| Crystal | Space group | Case | Functional | Calculated energy gap [eV] |
|---|---|---|---|---|
| TiLiTl2Cl6 | P-3m1 | in the K2LiTiCl6 lattice | HSE06 | 2.55 |